Computed values

| crystal | space group | case | method | remark | distance from the K atom to its nearest neighbour, S (charge -1) [Å] | displacement of the K atom from the lattice site (charge -1) [Å] |
|---|---|---|---|---|---|---|
| 3R-MoS2 | R3m | K on Mo's site | r²SCAN+rVV10 | this charge state isn't settled | 2.68 | 0.11 |